{"formula": "tetragonal chromium(II) selenide (CrSe)", "sg": "I4/mmm, No. 139", "xc": "r2SCAN", "formation enthalpy [eV/atom]": -0.55}
{"formula": "monoclinic CuZn2O3", "sg": "Pm, No. 6", "xc": "r2SCAN", "formation enthalpy [eV/atom]": -1.25}
{"formula": "orthorhombic Cu2TiO5", "sg": "Cmcm, No. 63", "xc": "r2SCAN", "formation enthalpy [eV/atom]": -1.52}
{"formula": "tetragonal triiron boride (Fe3B)", "sg": "P42/n, No. 86", "xc": "r2SCAN", "formation enthalpy [eV/atom]": -0.17}
{"formula": "monoclinic SrLaFeWO6", "sg": "P21/m, No. 11", "xc": "r2SCAN+U", "formation enthalpy [eV/atom]": -2.75}
{"formula": "orthorhombic Ca2MnCuZn2Si2", "sg": "Pmmn, No. 59", "xc": "r2SCAN", "formation enthalpy [eV/atom]": -0.40}
{"formula": "CuAuTa2Se5", "sg": "C2/m", "xc": "r2SCAN+rVV10", "formation enthalpy [eV/atom]": -0.66}
{"formula": "hexagonal scandium selenite (Sc2(SeO3)3)", "sg": "P63/m, No. 176", "xc": "r2SCAN+rVV10", "formation enthalpy [eV/atom]": -1.97, "observed": "Sc2(SeO3)3 (amorphous): formation enthalpy = -660.91 kcal/mol (298 K, solution calorimetry)"}
{"formula": "tetragonal barium manganese arsenide (BaMn2As2)", "sg": "I4/mmm, No. 139", "xc": "r2SCAN+rVV10", "formation enthalpy [eV/atom]": -1.00}
{"formula": "Nd2CuRuO6", "sg": "P21/c", "xc": "r2SCAN", "formation enthalpy [eV/atom]": -2.37}
{"formula": "TiSnO4", "sg": "Cmmm", "xc": "r2SCAN", "formation enthalpy [eV/atom]": -2.57}
{"formula": "orthorhombic TiW4Mn5", "sg": "Cmmm, No. 65", "xc": "r2SCAN", "formation enthalpy [eV/atom]": 0.05}